Computed values

- Rh₆Ti₅Sc (space group No. 65): r²SCAN states at the Fermi level per eV per atom of its element (Sc 3d) 0.38, states at the Fermi level per eV per atom of its element (Ti 3d) 0.84, states at the Fermi level per eV per atom of its element (Rh 4d) 0.36
- Sn₆Au₂Pt (space group No. 162): r²SCAN nearest neighbours (Pt–Sn) 2.69 Å, nearest neighbours (Au–Sn) 2.75 Å
- Sn₂ZnHo (space group No. 129): r²SCAN states at the Fermi level per eV per atom of its element (Ho 5d) 0.61, states at the Fermi level per eV per atom of its element (Zn 3d) 0.010, states at the Fermi level per eV per atom of its element (Sn 5s) 0.041, states at the Fermi level per eV per atom of its element (Sn 5p) 0.34
- TiW₃P₆O₂₄ (space group No. 1): r2SCAN+U elastic constant (C45) 0.2 GPa, elastic constant (C46) 9.7 GPa, elastic constant (C56) -9.8 GPa
- MnCaSrSe₃ (space group No. 63): r2SCAN+rVV10 shifted to the HSE06 gap refractive index at long wavelengths 2.31, electronic permittivity 5.35, refractive index at 589 nm 2.45, birefringence at long wavelengths 0.039, birefringence at 589 nm 0.056, Abbe number 12
- ScAgBaSeS₂ (space group No. 63): r2SCAN+SOC valence spin splitting 0.00 meV, valence spin splitting coefficient α 0.00 eV Å, conduction spin splitting 0.00 meV, conduction spin splitting coefficient α 0.00 eV Å
- PuCu₂Tl₂S₄ (space group No. 12): r²SCAN nearest neighbours (Cu–S) 2.31 Å, nearest neighbours (Pu–S) 2.70 Å, nearest neighbours (Tl–S) 3.20 Å
- MnSb3(PO4)6 (space group P1): r2SCAN+U mean Bader charge (Mn) 2.02 e, mean Bader charge (Sb) 3.30 e, mean Bader charge (P) 3.91 e, mean Bader charge (O) -1.47 e